Simulation summary

We ran DFT-PBEsol on the band of the Si-O stretch of OH bonded to Hf and Si (one mode per cell) at the reacting site before the step O-HfCl3* + glycol → O-HfCl2(OCH2CH2OH)* + HCl (earlier: HfCl4 binds at O-H and loses Cl as HCl) on hydroxylated (101) face of α-cristobalite SiO₂ with 4.9 OH nm⁻² present as single silanols (computational cell 1.6 nm² in area) (remark: not checked against measurements; less sure, as it couples to atoms that were held; rough, from few k-points) and found that its infrared intensity (per cell, summed over both in-plane directions) is 430 km/mol.
We ran rev-vdW-DF2 on the band of the bend of GeH bonded to three Si (2 modes per cell) at the reacting site after the step O-H* + HfCl4 → O-HfCl3* + HCl on Si₀.₅Ge₀.₅(100) with OH bonded to each dimer's Si and H bonded to its Ge, alternating from side to side along the dimer row (computational cell 1.2 nm² in area) (remark: one random arrangement of the alloy; the product may have lower forms) and found that its harmonic wavenumber (intensity-weighted mean) is 533 cm-1.
When the point defect Ti_Al in wurtzite aluminum nitride (P6₃mc) (spin state with total moment 1 μB for defect charge 0 and 2 μB for defect charge -1) is calculated with DFT-r2SCAN (remark: such barriers missed their lab check, and real ones can be far lower), the classical capture barrier from the configuration-coordinate curves (electron capture at charge 0) is 0.01 eV and the Marcus capture barrier (electron capture at charge 0) is 0.01 eV.
We ran rev-vdW-DF2//r²SCAN+rVV10 on the etch step (*N)SiF3 + H2O(g) → *NH + SiF3(OH)(g) (H2O breaking the last Si-N back bond; once the site has reacted with 2 HF) on β-Si₃N₄(0001) at surface densities of 6.0 F nm⁻² and 6.0 NH nm⁻² (simulation box with 1.50 nm² in-plane area) (remark: r2SCAN+rVV10 missed its lab check on barriers) and found that its activation barrier (from the adsorbed state) is 1.35 eV, its transition-state energy (relative to the separated reactants) is 0.91 eV and its reverse barrier (from the adsorbed products) is 1.62 eV.
We ran RPBE//rev-vdW-DF2 on C₂H₅-precovered (5.0 nm⁻²), Al-terminated RuAl(100) with adsorbed Ru(CO)₅ (slab area 1.61 × 10⁻¹⁴ cm² per cell) (remark: a rough estimate, and no saddle) and found that its energy to press the molecule through the layer, relative to the gas is 3.26 eV.
When a single Cl atom inserted into amorphous Ru₇₂B₂₈ (results from individual cells averaged) is calculated with DFT-r2SCAN (remark: not checked against measurements; a most stable site has a host atom moved to another place, and a lower one may have been missed; one hop may have a higher saddle; leaves out a cell with no converged saddle; a learned potential made the glass), the zero-point correction to the activation energy of diffusion is -0.01 eV.
We ran r²SCAN+rVV10 on a Si atom (in C3H9Si; bonded to 3 C, and to O of the surface) of reacted SiHMe3 (split into C3H9Si (on O) and H (on La)) on adsorbate-free hexagonal La₂O₃(0001) (adsorbed at a surface density of 0.83 × 10¹⁴ per cm²) (remark: other products may be lower) and found that its bond length Si-C is 1.87 Å, its bond length Si-O (to the surface) is 1.65 Å and its height above the adsorbate-free surface's top heavy atom is 2.2 Å.
When an ordered monolayer of the sulfonic acid C4H10O3S (R-SO3H → RSO3* + H*, R = butyl, H* on a surface anion) on clean (100) facet of MgO is calculated with r²SCAN+rVV10 on rev-vdW-DF2 geometries (remark: not checked against measurements; a small difference, which magnifies errors), the reaction energy per added molecule (on going from 3.25 to 3.79 per nm², negative if favourable) is -0.2 eV and the reaction energy per added molecule (on going from 3.79 to 4.55 per nm², negative if favourable) is -3.7 eV.
When the Al_Si–F_O complex in hafnon (hafnium silicate) (charge +1, spin 1/2, about C1 symmetry, nucleus: O with 1 Si at 1.63 Å and 2 Hf at 2.11 to 2.32 Å, 2.79 Å from the atom with the most spin) is calculated with r²SCAN on HSE06 geometries (remark: in a test radical the isotropic part was over 25% off the all-electron value), the isotropic ¹⁷O hyperfine coupling a is -6.39 MHz and the axial ¹⁷O hyperfine coupling b (A∥ = a + 2b) is -7.96 MHz.
When an In atom (bonded to 6 O; 2.82 Å from the defect) at interstitial H (charge +1; as a hydroxyl; nearest metals In at 2.6 Å, In at 2.7 Å, In at 2.8 Å, In at 2.9 Å and In at 3.0 Å) in amorphous In-Zn oxide (In:Zn = 2:1) is calculated with DFT-r2SCAN (remark: such values missed their lab check, which had only other elements; a learned potential made the glass; the sign means little, as η is near 1), the quadrupole coupling C_Q of ¹¹⁵In is 107 MHz and the field-gradient asymmetry η is 1.
We ran r²SCAN on HSE06 geometries on Re on Si's site in 4H-SiC (P63mc) (4H polytype, charge +1, spin 1, on the quasi-cubic site of Si, about C3v symmetry, nucleus: Si with 4 C at 1.87 to 1.91 Å, 3.09 Å from the atom with the most spin, mean of 3 alike) (remark: the isotropic part lacks core polarization) and found that its isotropic ²⁹Si hyperfine coupling a is -30.2 MHz and its axial ²⁹Si hyperfine coupling b (A∥ = a + 2b) is -2.31 MHz.
We ran rev-vdW-DF2 on ZnCl₂(ads) on W(110) (remark: some starts fell apart, so it may be short-lived) and found that its shortest bond from adsorbate Zn to surface W is 2.69 Å, its shortest bond from adsorbate Cl to surface W is 2.56 Å and its longest Zn-Cl bond length within the adsorbate is 2.40 Å.
When the reaction Si-C + HBr → Si-Br + H-C of one molecule with one Si-C bond in organosilicate glass (SiCOH) with CH2 as a quarter of its bridges (modelled as Si32C16O48H32) (at one 1.87 Å bond picked for a low product, with the attacked Si bonded to 2 O and 2 C, and the leaving C to 2 H and 2 Si at angles of 103°, 114° and 116° to the bond) is calculated with PBE0-D3(BJ) on r²SCAN+rVV10 geometries (remark: barely checked against measurements; the glass is a bond-switching model; other bonds change too; probably about 0.2 eV too low, to judge by coupled cluster on molecules), the transition-state energy (relative to the free gas and the empty glass) is 2.89 eV and the activation barrier (from the molecule's lowest state beside the bond) is 3.34 eV.
When the etch step COF2(g) → COF (on 1 Al and 1 O) + F (on 1 Al), with the surface's Al-Al, Al-O and Al-O parted (COF2 breaking its C-F bond) on bare α-Al2O3(0001) (1.37 nm² cell) is calculated with HSE06-D3(BJ)//r²SCAN+rVV10 (remark: not checked against measurements; a higher saddle may lie on the way; a lower path may exist), the activation barrier (from the adsorbed state) is 0.62 eV, the transition-state energy (relative to the separated reactants) is -0.26 eV and the reverse barrier is 2.36 eV.
We ran PBE0-D3(BJ)//ωB97X-D3(BJ) on the product complex of the gas-phase protolysis WBr4F + HF → WBr3F2 + HBr (doublet) (remark: not checked against measurements; strong spin-orbit coupling is left out) and found that its enthalpy at 298 K relative to the separated reactants is -42.0 kJ/mol.
We ran PBEsol on r²SCAN geometries on amorphous TiSi₂O₆ with one added Ir atom (q = -1, midgap Fermi level, mean over the most stable site in each supercell) (remark: not checked against measurements; a learned potential made the glass; the glass settled further in some cells) and found that its solution energy (against bulk Ir) is 4.66 eV and its solution energy (against a free Ir atom) is -3.72 eV.